Computed values

1. scission of surface-bound HCOOH into surface-bound HCO and OH on Mo(321) predosed with Br to 6.3 atoms/nm², supercell area of 1.11 nm²: optB88-vdW//rev-vdW-DF2 (remark: the same calculation in rev-vdW-DF2 missed its lab check on clean surfaces' barriers) activation barrier from the adsorbed reactant 0.22 eV, reverse activation barrier from the separately adsorbed products 1.79 eV, energy of the transition state less that on the clean surface, both relative to the gas 0.89 eV
2. In1 Sb1, point defect Ca_In: HSE06 hybrid DFT (remark: an unsure finite-size correction; spin-orbit coupling matters here, and is left out; may be too deep; a charge may not be stable; this method missed its lab check) transition level above valence band (0/-1) 0.26 eV, transition level below conduction band (0/-1) 0.10 eV
3. α-cristobalite SiO2(101) with a single-silanol density of 4.9 nm⁻², reaction O-W(NtBu)2(NMe2)* + H2S → O-W(NtBu)2(SH)* + HNMe2 (co-reactant's ligand exchange; following O-H* + W(NtBu)2(NMe2)2 → O-W(NtBu)2(NMe2)* + HNMe2; the grafted W is bonded to one O of the surface), cell area 1.63 nm²: transition-state theory on HSE06-D3(BJ)//r2SCAN+rVV10 (remark: r2SCAN+rVV10 missed its lab check on barriers; a lower path may exist) log10 of the rate constant of crossing the barrier in s⁻¹ (from the adsorbed state, 300 °C) 2.8, log10 of the rate constant of crossing the barrier in s⁻¹ (from the adsorbed state, 400 °C) 4.2
4. CH2CH* → CH2C* + H* on Al/Cu-terminated θ-CuAl2(101): optB88-vdW//rev-vdW-DF2 (remark: not checked against measurements; the surface itself rearranges) reaction energy (each species adsorbed separately) 0.50 eV
5. amorphous In-Zn-O with In:Zn = 1:1, In atom (with a share of the trapped electrons; neighbours O at 2.13, 2.14, 2.19 and 2.33 Å; nearest metal In at 2.92 Å; 2.01 Å from the defect) at an O vacancy (charge 0; the missing O was bonded to 4 In; nearest metals In at 1.4 Å, In at 2.0 Å, In at 2.4 Å, In at 2.5 Å and Zn at 3.3 Å): HSE06 on r2SCAN geometries (remark: such values missed their lab check, which had only other elements; a learned potential made the glass) quadrupole coupling C_Q of ¹¹⁵In -211 MHz, field-gradient asymmetry η 0.64
6. interstitial-type O defect near the boundary of non-crystalline HfO2 on non-crystalline In2O3, 1.0 Å into the amorphous In2O3 from interface 1, bonded to 1 Hf + 2 In at charge +2, bonded to 2 Hf + 2 In at charge -2, Fermi level at the VBM of amorphous In2O3, against O2 molecules: r2SCAN meta-GGA (remark: one site in one model; not converged with the cell's size; not checked against measurements) formation energy (charge +1) 0.70 eV
7. restructured fluorinated (10-10)-oriented wurtzite ZnO surface with F, after exchanging 3.0 × 10¹⁴ O atoms/cm² for 2 F apiece, removal of one surface atom as ZnF2(g), 1.34 nm² supercell: RPBE//r2SCAN+rVV10 (remark: not checked against measurements; a rebuilt layer, which a real surface needn't reach; an upper bound) removal energy (at the easiest site found, with any ligands taken from the surface) 2.18 eV
8. Mg1 O1, point defect Pt_Mg, overall spin moment 0 μB when the defect charge is +2, 1 μB when it is +1: HISS (remark: the carrier changes its orbital on the way; such barriers missed their lab check, and real ones can be far lower) Marcus capture barrier (electron capture at charge +2) 0.92 eV, classical capture barrier from the configuration-coordinate curves (hole capture at charge +1) 0.32 eV, Marcus capture barrier (hole capture at charge +1) 0.24 eV
9. monoclinic ZrO2 in P21/c, V_O-Mg_Zr complex, charge +1, spin 1/2, on the O site with 3 Zr at a mean 2.09 Å, about C1 symmetry, nucleus: O with 2 Zr at 2.01 to 2.12 Å and 1 Mg at 2.12 Å, 2.57 Å from the atom with the most spin: HSE06 hybrid DFT (remark: this charge is never the stable one) net p spin on the atom (in its PAW sphere) 0.064 electrons
10. an α-In2Se3-type monolayer of AlInTe3 (Te-Al-Te-In-Te from the bottom), the polar form is the one with its fourfold metal below, in a form with sixfold metals and the middle anion centred (AbCaB), on its own relaxed lattice: r2SCAN meta-GGA (remark: not checked against measurements) energy relative to the polar form 308.88 meV per 5-atom cell
11. Si3Ge (P-4m2) with N on 2.08% of the Ge sites (2.5×10²⁰ cm⁻³), ordered alloy, periodic array of neutral dopants, at the undoped r2SCAN lattice, a competing form, site symmetry -42m: r2SCAN meta-GGA (remark: not checked against measurements) energy relative to the preferred form with site symmetry m 0.28 eV, mean nearest-neighbor distance of N 2.038 Å, displacement of N from the lattice site 0.00 Å
12. rutile TiO2, point defect Mo_Ti, overall spin moment 0 μB when the defect charge is +2, 1 μB when it is +1: r2SCAN + one-dimensional multiphonon theory with HSE06 coupling (remark: depends on the cell's size; from an extrapolated curve; other routes probably dominate; such values missed their lab check badly, and real capture can be far faster) direct multiphonon capture cross-section at 300 K (electron capture at charge +2) 4.1e-16 cm²
13. rutile MgF2, point defect Er_Mg, chemical potentials referenced to the elemental phases: r2SCAN with HSE06 band edges (remark: the guest's 4f shell is frozen; not checked against measurements) formation energy with Fermi level in mid gap -1.66 eV, most stable charge with Fermi level in mid gap 1 e
14. the transition state for diffusion of O into the Al-terminated RuAl(100) surface, the most weakly bound atom of an adsorbed layer of 9.8 O atoms/nm² (7 per cell), with the others left on the surface, between its most stable site on the surface and that up to 2.15 Å deep: rev-vdW-DF2 (remark: the layer reconstructs the surface, and other reconstructions may be lower; a whole plane shifted sideways, so it may depend on the slab's size; rough, as the saddle is mainly a motion of other atoms; the saddle leads to a state with another adatom moved) vibrational frequency of O in the fixed host (lower of two modes across the path) 466 cm⁻¹, vibrational frequency of O in the fixed host (higher of two modes across the path) 579 cm⁻¹
15. an O vacancy with added S near the interface of orthorhombic Hf0.5Zr0.5O2(100) on amorphous SiO2, 0.3 Å into the orthorhombic Hf0.5Zr0.5O2 from interface 1: HSE06 hybrid DFT (remark: one site in one model; the defect moves or rebonds away from this site; includes a wider rearrangement of the stack; its depth differs with its charge; this method missed its lab check) transition level above valence band of orthorhombic Hf0.5Zr0.5O2 (+4/+2) 2.45 eV
16. clean Ge(001)-(2×1) apart from the reaction site, reaction SbH2* → SbH* + H* (decomposition of an adsorbed fragment; the group's H moves to a surface Ge atom that is bonded to its site, and its Sb atom bonds to a surface Ge atom that is bonded to its site) at neighbouring atoms of two dimers in one row (Ge-SbH2 and Ge-H), 2.56 nm² supercell: transition-state theory on RPBE//r2SCAN+rVV10 (remark: r2SCAN+rVV10 missed its lab check on barriers; a state with two lone dangling bonds may have a lower, spin-polarized form; this method's largest rise lies between other states) log10 of the rate constant of crossing the barrier in s⁻¹ (300 °C) 10.8, log10 of the rate constant of crossing the barrier in s⁻¹ (400 °C) 11.0, log10 of the rate constant of crossing the barrier in s⁻¹ (500 °C) 11.1